DFT results

α-quartz SiO2, Ge(Si)–P(Si) complex, charge 0, spin 1/2, about C1 symmetry, nucleus: O with 1 Si at 1.61 Å and 1 Ge at 1.83 Å, 1.83 Å from the atom with the most spin; r2SCAN on HSE06 geometries (remark: this charge is never the stable one; in a test radical the isotropic part was over 25% off the all-electron value); isotropic ¹⁷O HFCC: -99.7 MHz; anisotropic part b of the ¹⁷O hyperfine interaction (A∥ = a_iso + 2b): -31.5 MHz
monoclinic HfO2, Fe(Hf), charge +1, spin 5/2, about C1 symmetry, nucleus: O with 1 Fe at 1.87 Å and 2 Hf at 2.09 to 2.10 Å, 1.87 Å from the atom with the most spin; r2SCAN on HSE06 geometries (remark: in a test radical the isotropic part was over 25% off the all-electron value); isotropic ¹⁷O HFCC: -4.11 MHz; anisotropic part b of the ¹⁷O hyperfine interaction (A∥ = a_iso + 2b): 2.86 MHz